First-principles data

Task: estimate the DFT (PBEsol) result for ordered AlP0.5Sb0.5 (R3m, No. 160).
Answer: mean atomic volume 25 A^3/atom

Task: estimate the DFT (PBEsol) result for TaSi4C3Ge2 (P3m1, No. 156) (at p = 2 GPa).
Answer: density of electronic states g(E) within roughly 0.2 eV on either side of the Fermi level 0.303 states/eV per atom

Q: What does SevenNet-0 (machine-learned potential) give for IrPdNi2Ge4 (Pm, No. 6)?
A: The VRH shear modulus G is 26.07 GPa, the E_VRH is 73.55 GPa, the Poisson's ratio (Voigt–Reuss–Hill average) is 0.410, the longitudinal wave velocity of the polycrystalline aggregate is 4.187 km/s, the polycrystalline shear wave velocity is 1.631 km/s and the Debye temperature from elastic wave velocities is 223.4 K.

In experiments on CuAl (body-centered orthorhombic), the band gap is 0 eV (metallic, no gap).
Q: What does DFT (r2SCAN) give for CuAl (P4/mmm, No. 123)?
A: The theoretical energy band gap is 0.0 eV.

Task: estimate the PET-OMAD-S (machine-learned potential) result for AgGaSeTe (P4/mmm, No. 123).
Answer: formation energy from the elements -0.2 eV/atom

Task: estimate the DFT (PBE) result for rocksalt NaF ((111) in-plane biaxial strain of -1%).
Answer: energy relative to the unstrained structure 1.023 meV atom⁻¹ and mean in-plane stress (negative in compression) -0.935 GPa

Task: estimate the optB88-vdW result for ZrSn2S3Se3 (Cm) (remark: doubtful: the gap is so narrow that the bands may be inverted).
Answer: average electron effective mass 0.77 m_0

Task: estimate the DFT (PBE) result for alpha-Mg.
Answer: density of electronic states g(E) within roughly 0.2 eV on either side of the Fermi level 0.422 states/eV per atom, mean magnitude of the group velocity on the Fermi surface 9.441 10⁵ m/s, direction-averaged Drude plasma frequency 7.781 eV, Drude ħω_p (ab-plane component) 7.528 eV, ħω_p,c 8.262 eV and directionally averaged resistivity–mean free path product 9.544 10⁻¹⁶ Ω m²

Task: estimate the DFT (LDA) result for Co2RuSi (Fm-3m) (remark: doubtful).
Answer: min. optical phonon freq. at Γ (imag. as negative) 78.40 cm-1

Q: What does DFT (PBEsol) give for CsGaTe2 (C2/c, No. 15) ((010) in-plane biaxial strain of -2%)?
A: The length of lattice vector a is 11.59 Å, the unit cell dimension b is 12.07 Å, the c-axis lattice parameter is 17.50 Å, the density is 5.037 g/cm^3, the average nearest-neighbor distance ⟨dNN⟩ is 2.897 Å and the shortest bond length from Ga to its first coordination sphere is 2.601 Å.

Task: estimate the DFT (PBE) result for ordered Si0.5Ge2.5N4 (Pm, No. 6) ((001) in-plane biaxial strain of +2%).
Answer: longest Ge bond length in the first coordination shell 1.907 Å and perpendicular strain ε⊥ along the (001) normal -1.620 %

Q: What does DFT (PBEsol) give for MnPtSb (P42/mmc, No. 131) (remark: doubtful)?
A: The density of electronic states g(E) within roughly 0.4 eV on either side of the Fermi level is 0.496 states/eV per atom.